DFT results

* (101) surface of α-cristobalite SiO₂ with a single-silanol density of 4.9 nm⁻², etch step (*O)3Si(NH2) + HF(g) → (*O)3SiF + NH3(g) (HF replacing NH2), simulation box with 1.63 nm² in-plane area: rev-vdW-DF2//r²SCAN+rVV10 (remark: r2SCAN+rVV10 missed its lab check on barriers) activation energy Ea with respect to the adsorbed reactant state 0.90 eV, ΔETS vs. isolated reactants 0.09 eV, ΔE‡_rev (adsorbed products → TS) 1.05 eV
* hydroxylated α-Al2O3(0001), with 15.3 bridging OH per nm², reaction O-Hf(NEtMe)3* + H2O → O-Hf(NEtMe)2(OH)* + HNEtMe (co-reactant's ligand exchange; following O-H* + Hf(NEtMe)4 → O-Hf(NEtMe)3* + HNEtMe; the grafted Hf is bonded to one O and two OH of the surface), 1.37 nm² cell: RPBE//r²SCAN+rVV10 (remark: r2SCAN+rVV10 missed its lab check on barriers) energy barrier measured from the adsorbed state 0.96 eV, energy of the transition state above the separated reactants 0.74 eV, ΔE‡_rev (adsorbed products) 1.75 eV
* Si0.5Ge0.5(100), with OH on each dimer's Si and H on its Ge, on alternate sides of the row, reaction Ge-H* + SiMe3(NMe2) → Ge-SiMe3* + HNMe2 (SiMe3(NMe2) = (dimethylamino)trimethylsilane), 1.22 nm² of surface per supercell: HSE06-D3(BJ)//r²SCAN+rVV10 (remark: r2SCAN+rVV10 missed its lab check on barriers; one random arrangement of the alloy) reaction barrier from the adsorbed state 1.13 eV, saddle-point energy relative to the isolated reactants 0.23 eV
* Si(111) surface with each topmost Si atom bonded to one H atom, etch step (*Si)SiH(OH)2 + HF(g) → *SiH + SiHF(OH)2(g) (HF breaking the last Si-Si back bond), simulation box with 1.15 nm² in-plane area: HSE06-D3(BJ)//r²SCAN+rVV10 with a ωB97M-V cluster correction (remark: r2SCAN+rVV10 missed its lab check on barriers) activation energy Ea with respect to the adsorbed reactant state 1.69 eV, ΔETS vs. isolated reactants 1.27 eV, ΔE‡_rev (adsorbed products → TS) 2.89 eV
* hydroxylated m-HfO₂(1̄11) with 2.3 terminal and 2.3 bridging OH groups per nm², reaction O-H* + Hf(OMe)4 → O-Hf(OMe)3* + MeOH (first ligand exchange), slab model with a 1.31 nm² lateral cell: rev-vdW-DF2//r²SCAN+rVV10 (remark: r2SCAN+rVV10 missed its lab check on barriers; a higher saddle may lie on the way) energy barrier measured from the adsorbed state 0.76 eV, energy of the transition state above the separated reactants -2.76 eV, ΔE‡_rev (adsorbed products) 0.21 eV, overall barrier height, largest energy difference between any state and a later, higher one, counting desorption 1.42 eV
* bare monoclinic WO3(001), reaction MoO2Cl2 → MoO2Cl* + Cl* (dissociative adsorption), 1.08 nm² cell: RPBE//r²SCAN+rVV10 (remark: r2SCAN+rVV10 missed its lab check on barriers) energy barrier measured from the adsorbed state 0.91 eV, energy of the transition state above the separated reactants 1.15 eV, barrier for the reverse reaction 0.09 eV, overall energy barrier (largest rise from any state to a later one) 1.15 eV
* β-phase Si₃N₄ (0001) surface functionalized with NH₂ at 6.0 groups/nm² and NH at 6.0 groups/nm², etch step (*N)2(*NH)HfF + HF(g) + H2O(g) → (*N)2HfF2···*NH2 + H2O(g) (HF adding across the Hf-N back bond (to *NH), with H2O as the proton's relay; Hf in place of the reacting Si atom; the site also has a dative bond to *NH), simulation box with 1.50 nm² in-plane area: RPBE//r²SCAN+rVV10 (remark: r2SCAN+rVV10 missed its lab check on barriers) activation energy Ea with respect to the adsorbed reactant state 0.44 eV, ΔETS vs. isolated reactants 0.18 eV, ΔE‡_rev (adsorbed products → TS) 0.95 eV, overall activation barrier including desorption (largest uphill energy difference from any state to a later one) 0.44 eV
* bare C54-TiSi₂(001) slab, reaction Ru(acac)2(CO)2 → Ru(acac)(CO)2* + acac* (with further changes of bonds; Ru(acac)2(CO)2 = bis(acetylacetonato)dicarbonylruthenium), 1.57 nm² of surface per supercell: rev-vdW-DF2//r²SCAN+rVV10 (remark: r2SCAN+rVV10 missed its lab check on barriers; a higher saddle may lie on the way; a lower, reacted state exists; crowded by its periodic images; includes a rearrangement of the surface; its electronic state is in doubt; other bonds change too; the adsorbed molecule has a nearly broken bond; the slab has a lower form) reaction barrier from the adsorbed state 1.16 eV